Calculations on the (001) surface of rock-salt CsCl (Fm-3m) (6.9 Å film) with SCAN yield an ionization potential of 6.07 eV. Experimentally, CsCl (Pm-3m) has an ionisation energy of 7.71 eV (photoelectric threshold).
Calculations on a sheet of Bi3SbO4Br4 with DFT (PBEsol) (remark: doubtful) yield an ionization potential of 6.46 eV.